Simulation summary

Compound; Symmetry; Theory; Remark; Highest-frequency Γ mode without LO–TO splitting [cm⁻¹]; expt.
LaB6; Pm-3m; PBEsol; without LO-TO splitting; 1294; highest zone-centre phonon = 1262 cm⁻¹ (single crystal, A1g mode, highest of the Raman-active modes, Raman scattering)
Mg2AgZn; No. 225; rev-vdW-DF2; "doubtful; without LO-TO splitting"; 277; -